## Nb2Ni2Al (Cmmm)
DFT (r2SCAN) results
bulk modulus: 185 GPa